DFT results

Compound, Symmetry, Case, Functional, Remark, Result
trigonal Ag3PrSb2, P-3m1, -, SevenNet-0 (machine-learned potential), -, V/N 23.6 Å^3/atom
orthorhombic Pd3SrGe, Imma, -, HSE06 hybrid DFT, -, ΔEf -0.77 eV/atom
tetragonal HfCs2F4I2, I4/mmm, -, r2SCAN meta-GGA, -, lowest zone-center optical phonon frequency (negative if imaginary) -41.20 1/cm
Zr2PdCu3Al2, P3m1, -, EAM (force field), -, Hill shear modulus 13.05 GPa; polycrystalline Young's modulus (Hill) 37.58 GPa; single-crystal elastic constant C11 114.6 GPa; single-crystal elastic constant C12 109.6 GPa; single-crystal elastic constant C13 79.48 GPa; single-crystal elastic constant C33 173.8 GPa
Au2In2Sn, P-3m1, -, r2SCAN meta-GGA, -, V/N 23.9 Å^3/atom
rhombohedral Al5Ni2Co2Pt, R3m, -, PET-OMat-S (machine-learned potential), -, ΔEf -0.67 eV/atom
orthorhombic Co2RhIrTa4, Amm2, -, DFT (PBEsol), -, ΔEf -0.30 eV/atom
tetragonal PdNi2Co, P4/mmm, +2% biaxial strain in the (001) plane, DFT (PBEsol), -, net magnetic moment μ 0.83 Bohr magnetons per atom
Pb2Zn3SeTe4, Immm, -, r2SCAN meta-GGA, -, V/N 27.3 Å^3/atom
tetragonal Al3Cu2Ni2, I4mm, +2.4% biaxial strain in the (001) plane, TM, -, D(E) averaged from about 0.2 eV below to about 0.2 eV above EF 0.342 states/eV per atom
rhombohedral GaAlIn2Se6, R3m, "+1.5% uniaxial strain along [11-20], other dimensions held", r2SCAN+D3(BJ), -, hole conductivity effective mass (directional harmonic mean) 0.703 mₑ; strain energy per atom 1.642 meV atom⁻¹; uniaxial stress σ (positive in tension) 1.426 GPa
trigonal ZnCd2S2Se, P3m1, at 4.5 GPa, PET-MAD-S 1.6 (machine-learned potential), -, lowest zone-center optical phonon frequency (negative if imaginary) 24.23 1/cm
monoclinic C6H4Se4, P21/c, on the lattice of C6H4S4, HSE06+D3, -, calculated band gap 1.77 eV
hexagonal TaV5, P-62m, -, HSE06 hybrid DFT, -, D(E) averaged from about 0.2 eV below to about 0.2 eV above EF 1.169 states/eV per atom
rhombohedral CrCsSe2, R-3m, -, PET-OMat-S (machine-learned potential), -, compression modulus 40 GPa
tetragonal NbCoMnSi2, I-4m2, -, r2SCAN meta-GGA, not the ground state; doubtful, lowest zone-center optical phonon frequency (negative if imaginary) 142.2 1/cm
trigonal Al3Rh2, P-3m1, -, AM05, -, D(E) averaged from about 0.2 eV below to about 0.2 eV above EF 0.571 states/eV per atom
rhombohedral MoWSi3C5, R3m, -1.5% biaxial strain in the (0001) plane, DFT (PBEsol), -, V/N 11.0 Å^3/atom
orthorhombic MoNi2Ge2Si4, C222, on the lattice of Ti2MoGe2Si4, mBEEF, -, D(E) averaged from about 0.2 eV below to about 0.2 eV above EF 0.566 states/eV per atom
rhombohedral Zn2AgBa, R-3m, -, HSE06 hybrid DFT, -, V/N 26.6 Å^3/atom
monoclinic NbMn2S4, C2/m, on the lattice of Mn2VS4, DFT (PBEsol), -, net magnetic moment μ 0.58 Bohr magnetons per atom
perovskite InBiO3, Pna21, +2.25% biaxial strain in the (100) plane, DFT (PBEsol), -, 50th-percentile optical transition energy 5.621 eV; strain energy per atom 4.511 meV atom⁻¹; avg. in-plane stress (+ = tension) 2.465 GPa
trigonal Mg2TaTi3C2, P3m1, -, PBEsol+DMFT, -, calculated band gap 0.00 eV
rhombohedral GaIn3N4, R-3m, at 7.5 GPa, HSE06 hybrid DFT, -, calculated band gap 1.76 eV